Within HSE06 hybrid DFT, SrHgO₂ (R3̄m) is found to have a computed Eg of 4.0 eV.
Sr2BiTaO6 (C2/m) was studied in DD-r2SCANH with spin-orbit coupling, where its computed Eg equals 3.4 eV.
Within r2SCAN+rVV10, HgAlS₂ (C2) is found to have a computed Eg of 2.0 eV.
Ba₃Co(CN)₃ (P6₃/m) was studied in HSE06 hybrid DFT, where its computed Eg equals 1.2 eV.